DFT results

atomic H adsorbed on Rh(211) precovered with 9.4 NH per nm², 1.07 nm² cell by rev-vdW-DF2 (remark: this method missed its lab check on clean surfaces) → E_f [reference species: H2(g)] -0.36 eV, adsorption energy relative to that on the clean surface (positive = destabilized) 0.20 eV
cyclo-CH2CH2CH2CH2CH adsorbed on Ir(211) by r2SCAN+rVV10//rev-vdW-DF2 (remark: the same calculation in rev-vdW-DF2 missed its lab check) → ΔE_form (ref. CH4(g) and H2(g)) 2.89 eV
interstitial oxygen in amorphous indium gallium zinc oxide (In:Ga:Zn = 2:3:1), site hosting a peroxide anion at net defect charge 0, cation–O distances 1.94 Å (Ga) and 2.12 Å (In) for one atom, 2.00 Å (Ga) and 2.61 Å (In) for the other, electron chemical potential at the CBM, ½O2 reference state by HISS (remark: a learned potential made the glass; not checked against measurements, and a related check on crystals missed; one site in one model) → E_form, charge state 0 1.22 eV
HCOO adsorbed on Ru(10-15) by rev-vdW-DF2 (remark: this method missed its lab check) → ΔE_f (vs. H2O(g), CH4(g), H2(g)) 0.05 eV
nitrogen substituting for oxygen in amorphous In2O3, O site whose first shell was In at 2.12, 2.12, 2.18 and 2.25 Å, electron chemical potential at the CBM, atomic chemical potentials set by ½N2 and ½O2 by HSE06 (remark: a learned potential made the glass; not checked against measurements, and a related check on crystals missed; a single hole may be bound too weakly; one site in one model) → E_form, charge state 0 5.10 eV
interstitial C at the interfaces of SiO2 with both polar surfaces of 4H-SiC, 0.7 Å into the 4H-SiC from interface 2, the C face, (000-1), of 4H-SiC against SiO2, bonded to 1 C + 3 Si at charge +2, bonded to 1 C + 1 H + 2 Si at charge -2, Fermi level at the VBM of 4H-SiC, against graphite by r²SCAN (remark: one site in one model; not checked against measurements) → E_form(q = +2) 3.10 eV, E_form(q = +1) 3.23 eV, E_form(q = 0) 4.04 eV
interstitial O in a-InGaZnO4 at a reduced density of 4.75 g/cm³, site hosting a peroxide anion at net defect charge 0, cation–O distances 1.91 Å (Ga) and 2.03 Å (Zn) for one atom, 1.89 Å (Ga) and 2.20 Å (Zn) for the other, electron chemical potential at the CBM, ½O2 reference state by HSE06 (remark: a learned potential made the glass; not checked against measurements, and a related check on crystals missed; one site in one model) → E_form, charge state 0 1.03 eV, E_form, charge state -2 -0.96 eV
substitutional Cl at the O site in a-InGaZnO with In:Ga:Zn = 2:2:1, at an O site originally bonded to In at 2.12 Å, Zn at 2.13 Å, In at 2.19 Å, In at 2.25 Å, Fermi level at the conduction band minimum, against ½Cl2 and ½O2 by DD-PBE0 (remark: a learned potential made the glass; not checked against measurements; one site in one model) → E_form, charge state +1 1.72 eV
amorphous Ga-Zn-O (Ga:Zn = 1:2) containing one interstitial H2 molecule, avg. of sites next to voids, E_C − E_F = 0, ref. H2(g) by HISS (remark: a learned potential made the glass; not checked against measurements) → formation energy of molecular H2 (q = 0) 0.03 eV
F_O defect in a-In-Ga-O (In/Ga = 3/1), O site with Ga–O = 1.95 Å and In–O = 2.14, 2.26, 2.45 Å before defect formation, E_F = E_CBM, chemical potentials from ½F2 and ½O2 by DD-PBE0 (remark: a learned potential made the glass; not checked against measurements; one site in one model) → E_form, charge state +1 -0.81 eV
SiH2 adsorbed on Si-terminated PtSi(011) (axes b < a < c) by rev-vdW-DF2 (remark: this method missed its lab check) → ΔE_form (ref. SiH4(g) and H2(g)) -0.54 eV
SiClF2 on (131)-oriented C54 TiSi2 with a mixed Si/Ti terminating layer (crystal axes chosen so that a < b < c) by rev-vdW-DF2 (remark: this method missed its lab check) → E_f (vs. HF(g), SiH4(g), HCl(g), H2(g)) -5.07 eV
interstitial O2 in a-InGaZnO with In:Ga:Zn = 1:1:2, at a site beside a void where it rests at charge 0 as a triplet O2 molecule, with O bonded to no metal, and O bonded to Zn at 2.36 Å, Zn at 2.44 Å, Fermi level at the conduction band minimum, against O2 gas by HISS (remark: a learned potential made the glass; not checked against measurements, and a related check on crystals missed; without dispersion; one site in one model) → E_form, charge state 0 1.75 eV, E_form, charge state -1 0.56 eV, E_form, charge state -2 -0.57 eV
substitutional N at the O site in a-InGaZnO with In:Ga:Zn = 3:2:1, at an O site originally bonded to Ga at 1.88 Å, Zn at 2.15 Å, In at 2.17 Å, Ga at 2.25 Å, Fermi level at the conduction band minimum, against ½N2 and ½O2 by DD-PBE0 (remark: a learned potential made the glass; not checked against measurements, and a related check on crystals missed; one site in one model) → E_form, charge state +1 6.15 eV, E_form, charge state -1 3.00 eV
cyclo-C(CHCH2)CHCHCHCH adsorbed on Mo(110) by optB88-vdW//rev-vdW-DF2 (remark: the same calculation in rev-vdW-DF2 missed its lab check) → ΔE_form (ref. CH4(g) and H2(g)) 4.65 eV
Mo(CH3NCH2)(N(CH3)2)3 adsorbed on Mo/N-terminated β-Mo2N(001) by RPBE//rev-vdW-DF2 (remark: the same calculation in rev-vdW-DF2 missed its lab check) → formation energy (reference phases: Mo(s), CH4(g), NH3(g), H2(g)) 10.52 eV
interstitial fluorine in amorphous indium gallium zinc oxide (In:Ga:Zn = 1:3:2), fluoride site at q = -1, bond lengths F–Ga 2.04 Å and F–In 2.24 Å, E_F at the CBM, referenced to ½F2 by HSE06 (remark: a learned potential made the glass; not checked against measurements; one site in one model) → E_form, charge state -1 -3.56 eV
CNH2 on the (110) surface of tungsten by RPBE//rev-vdW-DF2 (remark: the same calculation in rev-vdW-DF2 missed its lab check) → ΔE_f (vs. CH4(g), NH3(g), H2(g)) 0.95 eV
N_O defect in a-In-Zn-O (In/Zn = 5/1), O site with Zn–O = 2.07 Å and In–O = 2.16, 2.19, 2.33 Å before defect formation, E_F = E_CBM, chemical potentials from ½N2 and ½O2 by HSE06 (relaxed in HSE06) (remark: a learned potential made the glass; not checked against measurements, and a related check on crystals missed; one site in one model) → E_form, charge state 0 4.94 eV, E_form, charge state -1 4.09 eV
O at an interstitial site in amorphous Ga-Zn oxide (Ga:Zn = 1:5 at. ratio), at a site where it rests at charge 0 as a peroxide ion, with O bonded to Ga at 1.93 Å, Zn at 2.03 Å, Zn at 2.18 Å, and O bonded to Zn at 2.07 Å, Ga at 2.25 Å, Fermi level at the conduction band minimum, against ½O2 by DD-PBE0 (remark: a learned potential made the glass; not checked against measurements, and a related check on crystals missed; a single hole may be bound too weakly; one site in one model) → E_form, charge state -1 -0.44 eV
interstitial-type H defect near the boundary of non-crystalline HfO2 on non-crystalline InGa3Zn2O8, 3.3 Å into the amorphous InGa3Zn2O8 from interface 2, bonded to 1 O at charge +1, bonded to 1 O at charge -1, Fermi level at the VBM of amorphous InGa3Zn2O8, against H2 molecules by HISS (remark: one site in one model; includes a wider rearrangement of the stack; not converged with the cell's size; its depth differs with its charge; not checked against measurements) → E_form(q = +1) -4.19 eV
interstitial H near the interface of Al2O3 on As-terminated In0.5Ga0.5As(001), 5.0 Å into the amorphous Al2O3 from interface 1, the upper As-terminated (001) face of In0.5Ga0.5As against Al2O3, bonded to 1 O at charge +1, bonded to 2 Al at charge -1, Fermi level at the VBM of In0.5Ga0.5As, against H2 molecules by HISS (remark: one site in one model; not checked against measurements) → E_form(q = +1) 0.50 eV
Ni(CH3N(CH3)CH2C(CH3)O) adsorbed on Ni/Si-terminated NiSi(010) (axes b < a < c) by RPBE//rev-vdW-DF2 (remark: the same calculation in rev-vdW-DF2 missed its lab check) → E_f [Ni(s)/CH4(g)/H2O(g)/NH3(g)/H2(g) references] 4.89 eV
H at an interstitial site in amorphous In-Zn oxide (In:Zn = 1:1 at. ratio), average over sites, Fermi energy at the conduction band bottom, with respect to ½H2 by HSE06 (remark: a learned potential made the glass; not checked against measurements) → E_form, charge state +1 -1.06 eV